Simulation summary

cubic boron nitride, interstitial K (K<sub>i</sub>) by r²SCAN (remark: this charge state isn't settled) -> d<sub>NN</sub>(K–B) at q = -1 1.77 Å